DFT results

PBEsol predicts that rutile-structured TiO2 with 1 lutetium substituted for titanium and 1 interstitially incorporated hydrogen per 16 formula units (space group P1, lowest-energy configuration sampled, fully relaxed at zero pressure, a ≤ b in the parent rutile frame) (remark: the same calculation in r2SCAN+rVV10 missed its lab check; the rutile cell can't hold a distortion that may lower it; the cell is polar, so this may be a frozen ferroelectric's response; undoped rutile TiO2 comes out much too soft) has a wavenumber of the soft transverse optical phonon polarised along a of 49 cm-1, a soft-mode frequency (E ∥ b) of 56 cm-1, a soft-mode frequency (E ∥ c) of 62 cm-1, a soft-mode dielectric strength normalised to the sum over all polar phonons (E ∥ a) of 0.13, a ratio of the soft-mode dielectric strength to the ionic permittivity along b of 0.20 and a ratio of the soft-mode dielectric strength to the ionic permittivity along c of 0.15. PW6B95-D3(BJ)//ωB97X-D3(BJ) gives the gas-phase protolysis Ti(CH3)2Cp2 + CH3OH → Ti(CH3O)(CH3)2Cp + CpH (remark: the same calculation in ωB97M-V missed its lab check on activation energies; part of the path wasn't followed, so the barrier may be higher) a H(TS) − H(separated reactants) at 298 K on the singlet (S = 0) surface of 88.2 kJ/mol. ωB97M-V//ωB97X-D3(BJ) gives the gas-phase dissociation MnCp(CO)2(OH2)⁺ → MnCp(CO)(OH2)⁺ + CO (remark: not checked against measurements; the double hybrid and the other functionals disagree) a D(0 K) of 0.49 eV. rev-vdW-DF2//r2SCAN+rVV10 predicts that the reaction Zr* + 4 F* + SiBr4(g) → Zr vacancy + ZrF3Br(g) + SiFBr3(g) at a top Zr atom (originally bonded to 6 F) on amorphous ZrF4 (1.39 nm² cell) (remark: r2SCAN+rVV10 missed its lab check on which materials etch; one site of one small amorphous model) has an overall reaction energy per removed atom of 2.14 eV. r2SCAN gives substitutional Ga on the Ti site in amorphous Ti47N33O20 (sample mean, one value per site) (remark: not checked against measurements; a learned potential made the glass) an energy of substitution with Ga and Ti chemical potentials taken from the bulk elements of 3.94 eV. rev-vdW-DF2 + harmonic transition-state theory gives N diffusion into the stepped Ru(10-15) surface (N coverage 9.9 nm⁻² (10 per cell), least strongly bound atom, lowest-energy subsurface site at depth ≤ 2.15 Å → lowest-energy site at depth 2.15–4.3 Å, others stay on the surface) (remark: not checked against measurements) a log₁₀(k/s⁻¹) at 200 °C of -8.6, a log₁₀(k/s⁻¹) at 300 °C of -4.8 and a log₁₀(k/s⁻¹) at 400 °C of -2.1. r2SCAN+rVV10 gives single Ca atom on freestanding 1T-TiS2 monolayer with two S vacancies at nearest sites on opposite faces (remark: this method missed its lab check; includes a lasting relaxation of the sheet; the empty opening is metastable; the highest hop lies on one face, not in the crossing) a transition-state energy for penetration relative to the free atom of -3.13 eV, a ΔE_TS for passing through the sheet (ref. bulk Ca) of -0.90 eV and an energy difference between the penetration transition state and an adatom on the pristine sheet, positive if the transition state is higher of 1.88 eV. HSE06 ΔSCF on r2SCAN+rVV10 geometries predicts that an O atom (bonded to 2 Si of the surface) of reacted SOCl2 (split into Cl2S (with no bond to the surface) and O (on Si)) on Si(100)-(2×1):Cl with Cl–Si–Si–Cl dimers (coverage 0.85 × 10¹⁴ cm⁻²) (remark: not checked against measurements; other products may be lower) has an O 1s BE shift (reference: O attached to S in SOCl2 vapor) of -2.07 eV. HSE06 ΔSCF on r2SCAN geometries predicts that the hydrogen interstitial next to a magnesium dopant on a boron site in h-BN (at the measured lattice, charge 0, atom: N with 2 B at 1.39 to 1.40 Å and 1 Mg at 1.91 Å, 1.6 Å from the defect) (remark: such values missed their lab check) has a N 1s binding energy shift with respect to the pristine bulk of -2.26 eV. HSE06 predicts that Si on C's site near the interface of nitrided SiO2 on the polar faces of 4H-SiC (3.1 Å into the 4H-SiC from interface 2, the C face, (000-1), of 4H-SiC against nitrided SiO2, at a site bonded to 4 Si) (remark: one site in one model; a metastable level; includes a wider rearrangement of the stack; not converged with the cell's size; this method missed its lab check) has an ε_vert(+4 → +3) − E_VBM of 4H-SiC of 0.82 eV, an E(q = +3, geometry of q = +4) − E(q = +3, relaxed geometry) of 0.53 eV, an ε_vert(+3 → +4) − E_VBM of 4H-SiC of -0.22 eV, an E(q = +4, geometry of q = +3) − E(q = +4, relaxed geometry) of 0.51 eV and a total mass-weighted displacement, +4/+3 of 1.7 amu^½ Å. r2SCAN+rVV10 predicts that the etch step *InCl2 + Cl2(g) → *InCl2-Cl + Cl (on 1 As and 1 In), where Cl is shared with In (Cl2 splitting its Cl-Cl bond; once the site has reacted with 2 Cl2) on pristine In0.5Ga0.5As(110) surface (periodic surface cell, 1.46 nm² in area) (remark: a surface atom is also pulled from its site; the alloy is an ordered stand-in; the reacting atom has left the lattice) has a ZPVE correction to ΔE_rxn (product relative to separated reactants) of 0.01 eV. PBEsol on HSE06 geometries gives an oxygen vacancy defect next to a fluorine dopant on an oxygen site in α-quartz GeO2 in No. 152 (charge 0, spin 1/2, about C1 symmetry, nucleus: O with 2 Ge at 1.74 to 1.78 Å, 4.13 Å from the atom with the most spin) (remark: this charge is never the stable one) an isotropic hyperfine parameter a for ¹⁷O of -55.4 MHz, an anisotropic ¹⁷O hyperfine coupling constant b (A∥ = a + 2b) of -11.5 MHz, a nuclear quadrupole coupling constant of ¹⁷O of -6.90 MHz and a net unpaired spin inside the atomic Voronoi polyhedron of 0.073 electrons.